Simulation summary

[r²SCAN+rVV10] non-crystalline SiO₂ with 4.1 surface OH groups per square nanometer, reaction C4H12NSi* + H2 → C4H13NSi + H* at a full inhibitor layer of bis(dimethylamino)dimethylsilane (bound by SiMe2(NMe2)2 + H* → SiC4H12N* + C2H7N; 2.1 per nm²), surface cell area 1.45 nm² (remark: one patch of a glass that a learned potential made; the slab has a lower form): dTS(Si–H) of the bond formed in the reaction = 1.82 angstrom, dTS(H–O) of the bond formed in the reaction = 1.44 angstrom, interatomic H–H distance at the TS for a bond that breaks = 0.85 angstrom, dTS(Si–O) of the bond cleaved in the reaction = 2.34 angstrom, lower bound on the imaginary frequency along the reaction coordinate at the transition state = 644 1/cm, zero-point energy difference between the transition state and the separated reactants = 0.12 eV